Calculated properties

DFT-PBEsol run on In2Ga4Al6As3P9 (No. 1) finished: mean bond length at the P site for 4-fold coordination = 2.404 angstrom
DFT-PBE run on B3P2N (Cmc21) finished: mean bond length at the P site for 4-fold coordination = 1.970 angstrom